Computed values

Crystal  Space group  Case  Functional  Remark  Net spin moment of the cell [μB]  Largest spin moment on one atom [μB]
Hf$_3$ZrS$_7$Se  P3m1  $\mathrm{P_{S}}$ defect (site 1 of 7), 1/28 substitution  r²SCAN  doubtful: the moment doesn't fit the electron count, so bands are partly filled on this k-mesh  0.750  0.239
Mo$_2$STe$_3$  P$\bar{6}$m2  $\mathrm{Mo_{Te}}^{×}$ defect (site 1 of 3), cell size N$_{atoms}$ = 48  r²SCAN  doubtful: the moment doesn't fit the electron count, so bands are partly filled on this k-mesh  1.25  1.085
Li$_2$CoGeS$_4$  Pc  $\mathrm{P_{S}}$ defect (site 1 of 4), 1/16 substitution  r²SCAN+rVV10  -  13  2.469
HfTi$_2$SiO$_8$  Cmm2  $\mathrm{Fe_{Ti}}$ defect (site 2 of 2), 1/4 substitution  GGA-PBEsol  doubtful: the moment doesn't fit the electron count, so bands are partly filled on this k-mesh  3.5  2.628